{"compound": "substrate-free ZrO2 film with a thickness of 12 cation layers, cut parallel to the (101) plane of the polar Pca21 crystal", "system": "polar axis c, with 1 × (OH⁻ added on the positive face and H⁺ added on the negative face) per 37 Å² cell", "method": "r2SCAN+rVV10", "remark": "not checked against measurements; rough, as the bare film leaves this phase", "H2O adsorption energy per pair of charges placed on the faces, relative to the clean slab (negative if exothermic) [eV]": -2.363}
{"compound": "a free-standing (100) film of 6 cation layers cut from polar orthorhombic (Pca21) Hf0.5Zr0.5O2", "system": "polar axis c, Hf and Zr in alternate planes, with 2 × (O replaced by 2 F) on each face per 26 Å² cell", "method": "LDA on r2SCAN+rVV10 geometries", "remark": "not checked against measurements; the bare film is only metastable", "substitution energy per O replaced with 2 F, relative to the clean slab, with HF as reactant and H2O as by-product (negative if exothermic) [eV]": -2.368}